## N substituting for O, with H added, near the a-SiO₂/a-InGaZnO₄ interface, 1.1 Å into the amorphous InGaZnO4 from interface 2
TASK results
remark: one site in one model; a metastable level in HSE06; the passivant doesn't stay bonded at the defect; the defect moves or rebonds away from this site; includes a wider rearrangement of the stack; an unsure charge correction; its depth differs with its charge; the same calculation in HSE06 missed its lab check
+5/+4 trap level above the valence band edge of amorphous InGaZnO₄: 1.45 eV